Computed values

r²SCAN run on Sc at the Σ5 (310)[001] symmetric tilt grain boundary in bcc Mo, substituting for Mo, 6.37 solute atoms per nm² finished: smallest distance between an scandium atom and any molybdenum atom = 2.81 angstrom, minimum Sc-Sc distance = 3.15 angstrom, q_Bader(Sc solute) = 1.37 e, change in grain boundary normal expansion with respect to the clean boundary = 0.24 angstrom